Eliashberg theory (on r2SCAN's linear response, with PBEsol's spin-orbit correction) predicts that ScTi2W2MoC6 [R3m] (spin-orbit: if heavy) has an intrinsic coherence length ξ_0 (r²SCAN, SOC-corrected where applicable) of 48 nm, a r2SCAN Fermi-surface spread of the superconducting gap Δ_k, including any spin-orbit correction of 92 % and a λ × mean-squared phonon energy from r2SCAN (SOC correction included, if any) of 1024 meV².
Eliashberg theory (on r2SCAN's linear response, with PBEsol's spin-orbit correction) predicts that BiTl [P21/m] (spin-orbit: if heavy) has an intrinsic coherence length ξ_0 (r²SCAN, SOC-corrected where applicable) of 43 nm, a r2SCAN Fermi-surface spread of the superconducting gap Δ_k, including any spin-orbit correction of 19 % and a λ × mean-squared phonon energy from r2SCAN (SOC correction included, if any) of 36 meV².
Eliashberg theory (on r2SCAN's linear response, with PBEsol's spin-orbit correction) gives Ge2Te3 [R-3m] (spin-orbit: if heavy) an intrinsic coherence length ξ_0 (r²SCAN, SOC-corrected where applicable) of 62 nm, a r2SCAN Fermi-surface spread of the superconducting gap Δ_k, including any spin-orbit correction of 18 % and a λ × mean-squared phonon energy from r2SCAN (SOC correction included, if any) of 94 meV².
Eliashberg theory (on r2SCAN's linear response, with PBEsol's spin-orbit correction) gives NbZrTe [P4/nmm] (spin-orbit: if heavy) an intrinsic coherence length ξ_0 (r²SCAN, SOC-corrected where applicable) of 28 nm, a r2SCAN Fermi-surface spread of the superconducting gap Δ_k, including any spin-orbit correction of 107 % and a λ × mean-squared phonon energy from r2SCAN (SOC correction included, if any) of 212 meV².
Eliashberg theory (on r2SCAN's linear response, with PBEsol's spin-orbit correction) predicts that Ta2Hf [P-3m1] (spin-orbit: if heavy) has an intrinsic coherence length ξ_0 (r²SCAN, SOC-corrected where applicable) of 14 nm, a r2SCAN Fermi-surface spread of the superconducting gap Δ_k, including any spin-orbit correction of 25 % and a λ × mean-squared phonon energy from r2SCAN (SOC correction included, if any) of 186 meV².
Eliashberg theory (on r2SCAN's linear response, with PBEsol's spin-orbit correction) predicts that IrTe2 [P-3m1] (spin-orbit: if heavy) has an intrinsic coherence length ξ_0 (r²SCAN, SOC-corrected where applicable) of 85 nm, a r2SCAN Fermi-surface spread of the superconducting gap Δ_k, including any spin-orbit correction of 26 % and a λ × mean-squared phonon energy from r2SCAN (SOC correction included, if any) of 138 meV².
Eliashberg theory (on r2SCAN's linear response, with PBEsol's spin-orbit correction) gives PtRh5La2B4 [Pmmm] (spin-orbit: if heavy) an intrinsic coherence length ξ_0 (r²SCAN, SOC-corrected where applicable) of 357 nm, a r2SCAN Fermi-surface spread of the superconducting gap Δ_k, including any spin-orbit correction of 94 % and a λ × mean-squared phonon energy from r2SCAN (SOC correction included, if any) of 347 meV².
Eliashberg theory (on r2SCAN's linear response, with PBEsol's spin-orbit correction) gives Ti2ZrHf2N5 [I4/mmm] (spin-orbit: if heavy) an intrinsic coherence length ξ_0 (r²SCAN, SOC-corrected where applicable) of 25 nm, a r2SCAN Fermi-surface spread of the superconducting gap Δ_k, including any spin-orbit correction of 70 % and a λ × mean-squared phonon energy from r2SCAN (SOC correction included, if any) of 1079 meV².
Eliashberg theory (on r2SCAN's linear response, with PBEsol's spin-orbit correction) gives TiHf2N3 [I4/mmm] an intrinsic coherence length ξ_0 (r²SCAN, SOC-corrected where applicable) of 35 nm, a λ × mean-squared phonon energy from r2SCAN (SOC correction included, if any) of 919 meV² and a logarithmic average phonon frequency ω_log of 18.7 meV.
Eliashberg theory (on r2SCAN's linear response, with PBEsol's spin-orbit correction) gives Ta2CaCN2 [P63/mmc] (spin-orbit: if heavy) an intrinsic coherence length ξ_0 (r²SCAN, SOC-corrected where applicable) of 110 nm, a r2SCAN Fermi-surface spread of the superconducting gap Δ_k, including any spin-orbit correction of 23 % and a λ × mean-squared phonon energy from r2SCAN (SOC correction included, if any) of 830 meV².
Eliashberg theory (on r2SCAN's linear response, with PBEsol's spin-orbit correction) gives ZnAu2LaBa2 [P4/mmm] (spin-orbit: if heavy) an intrinsic coherence length ξ_0 (r²SCAN, SOC-corrected where applicable) of 250 nm, a r2SCAN Fermi-surface spread of the superconducting gap Δ_k, including any spin-orbit correction of 36 % and a λ⟨ω²⟩ of 45 meV².
Eliashberg theory (on r2SCAN's linear response, with PBEsol's spin-orbit correction) gives IrV6Si [F4132] an intrinsic coherence length ξ_0 (r²SCAN, SOC-corrected where applicable) of 68 nm, a λ × mean-squared phonon energy from r2SCAN (SOC correction included, if any) of 425 meV² and a logarithmic moment ω_log of the Eliashberg spectral function at the r2SCAN level, after any spin-orbit correction of 26.4 meV.